Simulation summary

Q: What does Meep, on r2SCAN+rVV10 with the gap of HSE06 give for ordered In0.75Al0.25Sb (space group P-43m, cubic)?
A: The polarization extinction ratio (PER) of the wire grid at 193 nm is 11.1 dB and the TM transmittance of the wire-grid polarizer at 193 nm is 29 %.

Q: What does Meep, on r2SCAN give for MgIrIn2 (space group Cmcm, orthorhombic)?
A: The polarization extinction ratio (PER) of the wire grid at 193 nm is 14.1 dB and the TM transmittance of the wire-grid polarizer at 193 nm is 28 %.

Task: estimate the Meep, on PBEsol result for La2In (space group P63/mmc) (gap: HSE06, wavelength: 193, period: 100, width: 30, height: 150).
Answer: polarization extinction ratio (PER) of the wire grid at 193 nm 10.4 dB and TM transmittance of the wire-grid polarizer at 193 nm 26 %

Task: estimate the Meep, on r2SCAN result for cubic TaC.
Answer: polarization extinction ratio (PER) of the wire grid at 193 nm 25.3 dB and TM transmittance of the wire-grid polarizer at 193 nm 30 %

Q: What does Meep, on r2SCAN give for Ca2Ru3CuGe4 (space group P-4m2)?
A: The polarization extinction ratio (PER) of the wire grid at 193 nm is 22.7 dB and the TM transmittance of the wire-grid polarizer at 193 nm is 28 %.

Q: What does Meep, on r2SCAN give for Dy2CO (space group C2/c, monoclinic)?
A: The polarization extinction ratio (PER) of the wire grid at 193 nm is 41.5 dB and the TM transmittance of the wire-grid polarizer at 193 nm is 27 %.

Q: What does Meep, on PBEsol give for Ni5SnSe2 (space group I4/mmm) (gap: HSE06, wavelength: 193, period: 100, width: 30, height: 150)?
A: The polarization extinction ratio (PER) of the wire grid at 193 nm is 24.3 dB and the TM transmittance of the wire-grid polarizer at 193 nm is 28 %.

Q: What does an index that was given by hand give for Gd2SiI2 (space group P-3m1, trigonal) (gap: HSE06, wavelength: 193, period: 100, width: 30, height: 150) (remark: with an index that was given by hand)?
A: The polarization extinction ratio (PER) of the wire grid at 193 nm is 28.3 dB, the TM transmittance of the wire-grid polarizer at 193 nm is 33 %, the refractive index n of the film at 193 nm is 2.89 and the Im(ñ) of the film at 193 nm is 2.67.

Task: estimate the Meep, on r2SCAN+rVV10 result for bcc Sb.
Answer: polarization extinction ratio (PER) of the wire grid at 193 nm 7.3 dB and TM transmittance of the wire-grid polarizer at 193 nm 28 %

Q: What does Meep, on r2SCAN give for cubic CaAuBi (gap: HSE06, wavelength: 193, period: 100, width: 30, height: 150)?
A: The polarization extinction ratio (PER) of the wire grid at 193 nm is 15.3 dB and the TM transmittance of the wire-grid polarizer at 193 nm is 30 %.

Task: estimate the Meep, on r2SCAN result for Mg5NbRh6 (space group Cmmm, orthorhombic).
Answer: polarization extinction ratio (PER) of the wire grid at 193 nm 11.5 dB and TM transmittance of the wire-grid polarizer at 193 nm 25 %

Task: estimate the Meep, on r2SCAN with the gap of HSE06 result for wolframite-type ScNbO4 (space group P2/c, monoclinic).
Answer: polarization extinction ratio (PER) of the wire grid at 193 nm 39.2 dB and TM transmittance of the wire-grid polarizer at 193 nm 18 %